Calculated properties

Q: What does r²SCAN give for cerium substituting for silicon in zinc-blende GeSi?
A: The distance from the Ce atom to its nearest neighbour, Ge (charge +1) is 2.72 Å, the displacement of the Ce atom from the lattice site (charge +1) is 1.15 Å, the distance from the Ce atom to its nearest neighbour, Ge (charge -1) is 2.78 Å and the displacement of the Ce atom from the lattice site (charge -1) is 1.14 Å.